MoCl<sub>5</sub> on CO-precovered Mo(110) (5.3 CO/nm²), supercell area of 1.12 nm² | rev-vdW-DF2 (remark: an adsorbed state may be short-lived; it may split as it lands) | shortest bond from adsorbate Mo to surface Mo 2.59 Å | shortest bond from adsorbate Cl to surface Mo 2.53 Å | longest Mo-Cl bond length within the adsorbate 2.76 Å